First-principles data

Q: What does r2SCAN on r2SCAN+rVV10 geometries give for the adsorbed product of the step O-H* + MoF6 → O-MoF5* + HF on hydroxylated ($\bar{1}$11) surface of monoclinic HfO$_2$ with 2.3 terminal and 2.3 bridging OH groups per nm² (adsorbed at an areal density of 0.76/nm²) (remark: the product may have lower forms)?
A: The shift of the vacuum level by the adsorbate (relative to the adsorbate-free surface) is 0.81 eV.

Task: estimate the r2SCAN on r2SCAN+rVV10 geometries result for reacted AlEt3 (split into C4H10Al (on Si) and C2H5 (on Si)) on bare Si(100), with buckled dimers (p(2×2)) (coverage 0.85 per nm²) (remark: other products may be lower).
Answer: shift of the vacuum level by the adsorbate (relative to the adsorbate-free surface) -0.31 eV

Task: estimate the r2SCAN on r2SCAN+rVV10 geometries result for the adsorbed product of the step O-H* + Hf(NEt2)4 → O-Hf(NEt2)3* + HNEt2 on hydroxyl-covered (0001) face of alpha-Al$_2$O$_3$ bearing 15.3 bridged OH groups per square nanometre (adsorbed at an areal density of 0.73/nm²) (remark: the product may have lower forms).
Answer: shift of the vacuum level by the adsorbate (relative to the adsorbate-free surface) 0.59 eV

Q: What does r2SCAN on r2SCAN+rVV10 geometries give for reacted acetylacetone (enol) (split into C5H7O2 (with no bond to the surface) and H (on N)) on Si$_3$N$_4$(0001) (β phase, NH$_2$: 6.0 nm⁻², NH: 6.0 nm⁻²) (adsorbed at an areal density of 0.67/nm²) (remark: other products may be lower)?
A: The shift of the vacuum level by the adsorbate (relative to the adsorbate-free surface) is 0.52 eV.

Task: estimate the r2SCAN on r2SCAN+rVV10 geometries result for reacted AlEt3 (split into C4H10Al (on O) and C2H5 (on Ga)) on clean amorphous InGaZnO$_4$ (adsorbed at an areal density of 0.86/nm²) (remark: one small patch, and a learned potential made the glass; other products may be lower).
Answer: shift of the vacuum level by the adsorbate (relative to the adsorbate-free surface) -0.49 eV

Q: What does r2SCAN on r2SCAN+rVV10 geometries give for intact adsorbed InMe3 on α-quartz SiO$_2$(0001) with a geminal silanol surface concentration of 9.7 × 10¹⁴ cm⁻² (adsorbed at an areal density of 0.70/nm²)?
A: The shift of the vacuum level by the adsorbate (relative to the adsorbate-free surface) is 0.01 eV.

Task: estimate the r2SCAN on r2SCAN+rVV10 geometries result for the adsorbed product of the step (O)2Zr(C5H5)(NMe2)* + H2O → (O)2Zr(C5H5)(OH)* + HNMe2 (earlier: ZrCp(NMe2)3 binds at O-H and loses NMe2 as HNMe2, then the grafted group loses NMe2 as HNMe2 to another O-H) on hydroxylated monoclinic ZrO2(-111), with 4.5 bridging OH per nm² (coverage 0.75 per nm²) (remark: the product may have lower forms).
Answer: shift of the vacuum level by the adsorbate (relative to the adsorbate-free surface) 0.04 eV

Q: What does r2SCAN on r2SCAN+rVV10 geometries give for the adsorbed product of the step HfCl4 → HfCl3* + Cl* on pristine GaAs(110) (adsorbed at an areal density of 0.74/nm²) (remark: the product may have lower forms)?
A: The shift of the vacuum level by the adsorbate (relative to the adsorbate-free surface) is 0.05 eV.

Q: What does r2SCAN on r2SCAN+rVV10 geometries give for the adsorbed product of the step O-H* + ZnEt2 → O-ZnEt* + C2H6 on hydroxylated anatase TiO$_2$ (001) facet with 4.7 singly coordinated OH groups per nm² (adsorbed at an areal density of 0.78/nm²) (remark: the real surface's full reconstruction is left out; the product may have lower forms)?
A: The shift of the vacuum level by the adsorbate (relative to the adsorbate-free surface) is -0.05 eV.